Calculated properties

Ta5Ga6 (Cmmm) was studied in WC, where its D(E) averaged from about 0.4 eV below to about 0.4 eV above E_F equals 0.440 states/eV per atom. PdTeI₂ (P2₁/m) was studied in HSE06+D3(BJ) (remark: doubtful: it includes the strain energy of another functional's geometry), where its E_form equals -0.51 eV atom⁻¹. Co6Zn3Al2Ga (Cmmm) (on the lattice of Ir6Zn3Al2Ga) was studied in r2SCAN, where its mean NN distance equals 2.573 angstrom and its mean bond length between the Co site and its 8 nearest neighbours equals 2.599 angstrom. ScB3N4 (Amm2) (Imm2 order) was studied in PBEsol (remark: doubtful: a label or description may not fit the structure that was computed), where its total energy with respect to the P4̄3m-ordered phase equals -188.9 meV/atom. Within r2SCAN+D3(BJ), W₂VS₃Se₃ (Cm) is found to have a volume of 19.0 Å³/atom. ZrSc2Pt3Cd3 (Amm2) was studied in HSE12, where its D(E) averaged from about 0.2 eV below to about 0.2 eV above E_F equals 0.496 states/eV per atom. Pb₃ZnS₂Se₂ (R3m) was studied in r2SCAN, where its E_form equals -0.61 eV atom⁻¹. Within HSE06+D3(BJ), C₁₈H₈N₄O₂ (P2₁/c) (pressure: 2 GPa) is found to have a calculated smallest valence-to-conduction band gap at the same k-point of 2.379 eV. Within r2SCAN+SOC, Ti₃V₂C₃N₂ (I4/mmm) (remark: doubtful: it includes the strain energy of another functional's geometry) is found to have an E_form of -1.22 eV atom⁻¹. Pb₄SnS₄Te (I4mm) ([100] axis strained uniaxially by +0.5%) was studied in PBEsol (remark: doubtful), where its average electron effective mass equals 0.17 mₑ. YCo₂Si₂ (I4/mmm) (pressure: 5 GPa) was studied in r2SCAN, where its D(E) averaged from about 0.2 eV below to about 0.2 eV above E_F equals 0.455 states/eV per atom. Within r2SCAN, BaLaFeSnO₆ (Pc) (remark: not the ground state) is found to have an E_form of -2.57 eV atom⁻¹.